Simulation summary

Formula; Symmetry; Theory; Energy of formation [eV/atom]
ZrWS₄; P6̄m2; PBE+D3(BJ); -1.1
GaAlNP; Pmm2; PET-OMAD-S (machine-learned potential); -0.5